Task: estimate the MACE-MPA-0 (machine-learned potential) result for trigonal K2Sr2Ge2O7 (space group P-3).
Answer: formation enthalpy -2.12 eV per atom

Task: estimate the r2SCAN+rVV10+SOC result for the Zr_Mg⁰ defect in tetragonal Mg4Zr5 (space group I4/mmm) (27-atom host supercell, Zr-rich regime) (remark: doubtful: it includes the strain energy of another functional's geometry).
Answer: formation enthalpy 0.10 eV